## AlN [P63mc], wurtzite structure, under a constant hydrostatic tension of 2 GPa, in tension along [2-1-10], other stresses relaxed, stress and strain counted from the hydrostatic state
HSE06 on r2SCAN geometries results
remark: on a coarse k-mesh that may miss the band edges
band gap (at r2SCAN's highest stress): 4.18 eV